bare TiN(100), reaction [C6H5O3P]H* + Ru(EtCp)2 → [C6H5O3P]Ru(EtCp)* + EtCpH (Ru(EtCp)2 = bis(ethylcyclopentadienyl)ruthenium) at a full inhibitor layer of phenylphosphonic acid (bound by PhPO3H2 → PC6H6O3* + ½ H2; 4.5 per nm²), 1.78 nm² cell, gas at 10 Pa | transition-state theory on optB88-vdW//r²SCAN+rVV10 (remark: not checked against measurements; from a constrained structure, not a true saddle; its electronic state is in doubt; with estimated vibrations) | log10 of the rate constant of the reaction from the adsorbed state in s⁻¹ (250 °C) -54.8
wz-CoO(0001) with 5.7 bridging OH nm⁻², as a model of the native oxide on cobalt, reaction O-[C6H11]* + HfCl4 → O-HfCl3* + [C6H11]Cl at a full inhibitor layer of 3-hexyne (bound by hexyne + H* → C6H11*; 2.8 per nm²), 1.40 nm² supercell, gas pressure 10 Pa | transition-state theory on optB88-vdW//r²SCAN+rVV10 (remark: not checked against measurements; from a constrained structure, not a true saddle; this method nearly closes the oxide's gap; with estimated vibrations) | log10 of the rate constant of the reaction from the adsorbed state in s⁻¹ (250 °C) -16.3
bare amorphous HfO2, reaction Ru(tmm)(CO)3 → Ru(tmm)(CO)2* + CO (Ru(tmm)(CO)3 = tricarbonyl(trimethylenemethane)ruthenium) at a full inhibitor layer of butanethiol (bound by BuSH → C4H9S* + H*; 0.8 per nm²), 1.19 nm² cell, gas at 10 Pa | transition-state theory on HSE06-D3(BJ)//r²SCAN+rVV10 (remark: not checked against measurements; from a constrained structure, not a true saddle; one patch of a glass that a learned potential made; with estimated vibrations) | log10 of the rate constant of the reaction from the adsorbed state in s⁻¹ (250 °C) -9.1
Si(110), with one H on each top Si atom, reaction Si-H* + HfCl4 → Si-HfCl3* + HCl, 1.25 nm² cell, gas at 10 Pa | transition-state theory on rev-vdW-DF2//r²SCAN+rVV10 (remark: this method missed its lab check on sticking probabilities; with estimated vibrations) | log10 of the rate constant of the reaction from the adsorbed state in s⁻¹ (250 °C) -7.9